rhombohedral Hf3Co8Ga(0001) surface (R-3m) by r2SCAN (remark: on the Hf side of (0001), with the saddle 0.89 eV below the gas) -> r2SCAN E_act for surface dissociation of H2O (gas-phase initial state) 0.00 eV
monoclinic TaTeS(0 0 1) surface (P21/m) by r2SCAN (remark: on (001), O next to Te, H to S) -> r2SCAN E_act for surface dissociation of H2O (gas-phase initial state) 1.92 eV, adsorption energy ΔE_ads of H2O dissociated into neighboring fragments, calculated with r2SCAN 1.60 eV, r2SCAN transition-state energy for H2O dissociation 1.916 eV
Y2Cu2Zn (Immm), (001) surface by r2SCAN (remark: on (001), with the saddle 0.65 eV below the gas) -> r2SCAN E_act for surface dissociation of H2O (gas-phase initial state) 0.00 eV
orthorhombic WCoB(2 1 0) surface (Pnma) by r2SCAN (remark: on (210), with the saddle 0.37 eV below the gas) -> r2SCAN E_act for surface dissociation of H2O (gas-phase initial state) 0.00 eV
V2AlN (P63/mmc), (0001) surface by r2SCAN (remark: on the V side of (0001), with the saddle 0.38 eV below the gas) -> r2SCAN E_act for surface dissociation of H2O (gas-phase initial state) 0.00 eV
orthorhombic TiIrGe(2 1 0) surface (Pnma) by r2SCAN (remark: on (210), with the saddle 0.60 eV below the gas) -> r2SCAN E_act for surface dissociation of H2O (gas-phase initial state) 0.00 eV
orthorhombic Ti3MoRh(0 1 0) surface (Cmcm) by the study of a molecule's splitting in DFT (r2SCAN, on a path from the gas that only a learned potential relaxed) (remark: on (010)) -> r2SCAN E_act for surface dissociation of H2O (gas-phase initial state) 0.00 eV
Heusler Co2MnGa(0 0 1) surface (Fm-3m) by r2SCAN (remark: on the Co side of (001), with the saddle 0.18 eV below the gas) -> r2SCAN E_act for surface dissociation of H2O (gas-phase initial state) 0.00 eV
hexagonal LaRu3B2(11-21) surface (P6/mmm) by r2SCAN (remark: on (11−21), with the saddle 0.56 eV below the gas) -> r2SCAN E_act for surface dissociation of H2O (gas-phase initial state) 0.00 eV
D022 TiAl3 (I4/mmm), (112) surface by r2SCAN (remark: on (112), with the saddle 0.08 eV below the gas) -> r2SCAN E_act for surface dissociation of H2O (gas-phase initial state) 0.00 eV
monoclinic Na3InBi2(2 1 -1) surface (P21/c) by r2SCAN (remark: on (21−1)) -> r2SCAN E_act for surface dissociation of H2O (gas-phase initial state) 0.00 eV